{"formula": "europium bismuth antimonide (Eu2BiSb2)", "sg": "Immm", "case": "pressurized to 1 GPa", "xc": "PBEsol", "first-shell Eu bond distance (max.) [angstrom]": 3.337, "volume change [%]": -1.955}